Calculated properties

With DFT-r2SCAN, we obtain for YHfP2 [R-3m] a 11 component of the elastic stiffness tensor in Voigt notation of 218 GPa, a 12 component of the elastic stiffness tensor in Voigt notation of 57.3 GPa, a 13 component of the elastic stiffness tensor in Voigt notation of 80.3 GPa, a 33 component of the elastic stiffness tensor in Voigt notation of 198 GPa, a 44 component of the elastic stiffness tensor in Voigt notation of 101 GPa and a 14 component of the elastic stiffness tensor in Voigt notation of 31.4 GPa.
Calculations on PbMn(PO4)2 [C2/m] with r²SCAN+U yield a 46 component of the elastic stiffness tensor in Voigt notation of -12.5 GPa.
Calculations on LaScIrO6 [P-31c] with DFT-r2SCAN yield a 11 component of the elastic stiffness tensor in Voigt notation of 229 GPa, a 12 component of the elastic stiffness tensor in Voigt notation of 121 GPa, a 13 component of the elastic stiffness tensor in Voigt notation of 102 GPa, a 33 component of the elastic stiffness tensor in Voigt notation of 156 GPa, a 44 component of the elastic stiffness tensor in Voigt notation of 54.7 GPa and a 15 component of the elastic stiffness tensor in Voigt notation of 18.1 GPa.
Calculations on La2ZnNiO6 [R-3] with r²SCAN+U yield a 15 component of the elastic stiffness tensor in Voigt notation of 21.4 GPa.
Calculations on C10H5IO3 [P-1] with r²SCAN+rVV10 yield a 45 component of the elastic stiffness tensor in Voigt notation of -0.2 GPa, a 46 component of the elastic stiffness tensor in Voigt notation of 0.3 GPa and a 56 component of the elastic stiffness tensor in Voigt notation of 0.6 GPa.
Calculations on BaNi4Si4 [I4/m] with DFT-r2SCAN yield a 11 component of the elastic stiffness tensor in Voigt notation of 143 GPa, a 12 component of the elastic stiffness tensor in Voigt notation of 83.4 GPa, a 13 component of the elastic stiffness tensor in Voigt notation of 110 GPa, a 33 component of the elastic stiffness tensor in Voigt notation of 195 GPa, a 44 component of the elastic stiffness tensor in Voigt notation of 48.0 GPa and a 66 component of the elastic stiffness tensor in Voigt notation of 70.9 GPa.
With DFT-r2SCAN, we obtain for Rh4CuAl3 [Pmmm] a 44 component of the elastic stiffness tensor in Voigt notation of 62.6 GPa, a 55 component of the elastic stiffness tensor in Voigt notation of 124 GPa and a 66 component of the elastic stiffness tensor in Voigt notation of 127 GPa.
With DFT-r2SCAN, we obtain for Sr3In4Sn2 [C2/m] a 46 component of the elastic stiffness tensor in Voigt notation of -0.2 GPa.
Calculations on BaPd2Zn2 [Fddd] with DFT-r2SCAN yield a 11 component of the elastic stiffness tensor in Voigt notation of 53.6 GPa, a 12 component of the elastic stiffness tensor in Voigt notation of 50.1 GPa, a 13 component of the elastic stiffness tensor in Voigt notation of 29.0 GPa, a 22 component of the elastic stiffness tensor in Voigt notation of 100 GPa, a 23 component of the elastic stiffness tensor in Voigt notation of 75.6 GPa and a 33 component of the elastic stiffness tensor in Voigt notation of 79.1 GPa.
With DFT-r2SCAN, we obtain for LiCaPO4 [P31c] a 11 component of the elastic stiffness tensor in Voigt notation of 79.2 GPa, a 12 component of the elastic stiffness tensor in Voigt notation of 9.2 GPa, a 13 component of the elastic stiffness tensor in Voigt notation of 28.5 GPa, a 33 component of the elastic stiffness tensor in Voigt notation of 151 GPa, a 44 component of the elastic stiffness tensor in Voigt notation of 49.9 GPa and a 15 component of the elastic stiffness tensor in Voigt notation of -4.2 GPa.
Calculations on Ir3Te4Se2 [C2/m] with DFT-r2SCAN yield a 11 component of the elastic stiffness tensor in Voigt notation of 228 GPa, a 12 component of the elastic stiffness tensor in Voigt notation of 69.3 GPa, a 13 component of the elastic stiffness tensor in Voigt notation of 68.9 GPa, a 22 component of the elastic stiffness tensor in Voigt notation of 208 GPa, a 23 component of the elastic stiffness tensor in Voigt notation of 64.6 GPa and a 33 component of the elastic stiffness tensor in Voigt notation of 120 GPa.
With DFT-r2SCAN, we obtain for LaBi6O4(PO4)4 [P-1] a 24 component of the elastic stiffness tensor in Voigt notation of -10.9 GPa, a 25 component of the elastic stiffness tensor in Voigt notation of 6.5 GPa, a 26 component of the elastic stiffness tensor in Voigt notation of -1.8 GPa, a 34 component of the elastic stiffness tensor in Voigt notation of -7.2 GPa, a 35 component of the elastic stiffness tensor in Voigt notation of 0.1 GPa and a 36 component of the elastic stiffness tensor in Voigt notation of 1.9 GPa.